Simulation summary

Q: What does BLYP give for a 2D sheet of WSeTe (remark: doubtful: it includes the strain energy of another functional's geometry)?
A: The heat of formation is -0.1 eV/atom.

Task: estimate the LDA result for NiCoGeSi (#6) (2/2 superlattice) (remark: doubtful: it includes the strain energy of another functional's geometry).
Answer: heat of formation -0.5 eV/atom

Q: What does r2SCAN give for AlInO3 (#8) (remark: doubtful: it includes the strain energy of another functional's geometry)?
A: The heat of formation is -2.5 eV/atom.

Task: estimate the r2SCAN result for NaAgCl2 (P4/nmm) (2 + 2 superlattice).
Answer: heat of formation -1.4 eV/atom